With PBE, we obtain for IrRu (space group No. 166) (remark: doubtful: it includes the strain energy of another functional's geometry) a formation energy of 0.01 eV per atom. As measured, Bi2Te3 (R-3m) has an ionisation energy of 5.3 eV (photoemission threshold). With PBE+D3(BJ), we obtain for a 2D form of Bi₂Te₃ (space group No. 166) (thickness 1 layer) an ionization potential of 5.37 eV. Calculations on a 2D form of InSb₂Se₄Br (space group No. 12) (2 monolayers) with PBE+D3(BJ) yield an electron affinity of 4.37 eV. With MACE-MPA-0+D3(BJ) (machine-learned potential), we obtain for the (112̄0) surface of ZnCdO₂ (space group No. 156) (film thickness 3.4 Å) a surface energy of 0.79 J/m². With r2SCAN, we obtain for the (100) surface of MoTa (space group No. 65) (film thickness 11.3 Å) a density of states at the Fermi level of 1.016 states/eV per atom. With r2SCAN+D3(BJ), we obtain for the point defect Pb(In) in GaInSe₂ (space group No. 187) (substituted fraction x = 1/8) (remark: doubtful: it includes the strain energy of another functional's geometry) a substitution energy of 1.60 eV. Calculations on LiNa₃H₄ (space group No. 221) with LDA yield a mean electron effective mass of 0.63 electron masses. Calculations on a neutral In interstitial in ScIn3O6 (space group R3) (30-atom cell) with LDA (remark: doubtful) yield a net spin moment of the cell of 0.004 μB and a largest spin moment on one atom of 0.002 μB. Calculations on the point defect V(Na)⁰ (site 1 of 2) in β-NaS (biaxially strained by +1% in the (0001) plane, supercell of 32 atoms, sodium-rich) with PBEsol yield a formation energy of 2.50 eV. With PBE, we obtain for the point defect Hf(Zr) in Zr₄H₇O (space group No. 215) (substituted fraction x = 1/8) (remark: doubtful) a density of states within about 0.4 eV of the Fermi level of 0.293 states/eV per atom. Calculations on the (010) surface of SiGe (space group No. 44) (12.9 Å thick hydrogen-passivated film) with PBE yield an ionization potential of 4.37 eV. Calculations on Sn substituting for In (4-fold site) in In2CS (space group P3m1) (under +1% of biaxial strain in the (0001) plane (on the ordered crystal's own axes), 5.56% Sn) with PBEsol (remark: doubtful) yield a net spin moment of the cell of 0.334 μB and a largest spin moment on one atom of 0.058 μB. Calculations on Ni2CuAu5 (space group P2/m) with LDA yield a mean distance from Cu to its 12 nearest neighbours of 2.774 Å and a mean distance from Au to its 12 nearest neighbours of 2.745 Å. With r2SCAN, we obtain for a (111)-cut slab of Au (approximately 7 Å thick, with Ni on the outermost Au sites) a calculated band gap of 0.00 eV. With HSE06, we obtain for a 2D form of Mo₂S₃Te (space group No. 11) (thickness 1 layer) (remark: doubtful) an electron affinity of 3.37 eV. With LDA, we obtain for the point defect N(O) (next to 3 Mg and 3 Zn) in ZnMgO₂ (space group No. 12) (substituted fraction x = 1/16) a net spin moment of the cell of 1 μB and a largest spin moment on one atom of 0.444 μB. Calculations on Pt₂HfSeS₄Te (space group No. 8) with PBE+D3(BJ) yield a volume of 21.0 Å³ per atom. With rev-vdW-DF2, we obtain for the point defect Yᵢ⁰ in InYN₂ (space group No. 123) (32-atom simulation cell) a density of states within about 0.4 eV of the Fermi level of 0.136 states/eV per atom. Calculations on the (001) surface of rock-salt LaAs (film thickness 12.2 Å) with r2SCAN yield an electron affinity of 3.70 eV. Calculations on a sheet of MoSTe (space group P-3m1) (2 layers) with optB86b-vdW yield an ionization potential of 6.05 eV. Calculations on the point defect Al(Si) (site 3 of 15) in GeSi₁₅ (space group No. 8) (substituted fraction x = 1/45) with PBEsol (remark: doubtful) yield a substitution energy of 0.62 eV. Calculations on a (110)-cut slab of FeTi (approximately 8 Å thick, with Ru on the outermost Fe sites) with rev-vdW-DF2 yield a density of states within about 0.2 eV of the Fermi level of 0.738 states/eV per atom. Calculations on the (100) surface of Hg₃CdMgS₅ (space group No. 44) (film thickness 6.2 Å) with PBE yield an electron affinity of 4.47 eV. Calculations on the point defect Heᵢ⁰ in ZrHfCN (space group No. 160) (28-atom simulation cell) with r2SCAN yield a largest shift of a host atom of 0.093 Å. With WC, we obtain for NiFeB₂ (space group No. 11) a density of states within about 0.2 eV of the Fermi level of 0.385 states/eV per atom. With MACE-MPA-0+D3(BJ) (machine-learned potential), we obtain for the point defect Ga(In)⁰ in GaInS₂ (space group No. 186) (+1.5% biaxial (0001) strain, 32-atom supercell, elemental reference states) a formation energy of -0.26 eV. Calculations on In₈Mg₄SbAs₃ (space group No. 8) with PBEsol (remark: doubtful) yield a density of states within about 0.4 eV of the Fermi level of 0.290 states/eV per atom. With vdW-DF-cx, we obtain for a sheet of SiAs an ionization potential of 5.57 eV. With LDA, we obtain for the (010) surface of W5Mo (space group Cmmm) (6.8 Å film) (remark: doubtful: it includes the strain energy of another functional's geometry) a surface energy of 3.69 J/m². With PBE+D3(BJ), we obtain for a sheet of SnGeS2Se2 (space group Pm) (3 layers) (remark: doubtful) an ionization potential of 5.49 eV. With PBE+D3, we obtain for In₂ZnMg₃ (space group No. 38) a density of states within about 0.4 eV of the Fermi level of 0.372 states/eV per atom. Calculations on Cu2WS2Se2 (space group P2) with PET-OMat-S+D3(BJ) (machine-learned potential) yield a bulk modulus of 34 GPa.